First-principles data

r²SCAN on HSE06 geometries gives Fe at the In position in bixbyite indium sesquioxide (charge 0, spin 5/2, on the In site with 6 O at a mean 2.19 Å, about C2 symmetry, nucleus: In with 6 O at 2.13 to 2.24 Å, 3.82 Å from the atom with the most spin, mean of 2 alike) (remark: the isotropic part lacks core polarization) an A_iso(¹¹⁵In) of 3.42 MHz and a ¹¹⁵In anisotropic HF coupling A_aniso (A∥ = A_iso + 2A_aniso) of 0.72 MHz. r²SCAN on HSE06 geometries gives Hg on Ga's site in InGaZnO4 (space group P2/m) (Ga and Zn ordered in rows, charge 0, spin 1/2, about Cs symmetry, nucleus: In with 6 O at 2.15 to 2.22 Å, 5.67 Å from the atom with the most spin, mean of 2 alike) (remark: the isotropic part lacks core polarization) an A_iso(¹¹⁵In) of -27.5 MHz and a ¹¹⁵In anisotropic HF coupling A_aniso (A∥ = A_iso + 2A_aniso) of 0.51 MHz.